low-density amorphous structure of InGaZnO4 at 5.53 grams per cubic centimetre, Ga atom (bonded to 4 O at 1.83 to 1.86 Å), no defects, quench #5
functional: r²SCAN with semicore states
remark: such values missed their lab check; a learned potential made the glass
⁷¹Ga quadrupolar coupling constant C_Q: -5.6 MHz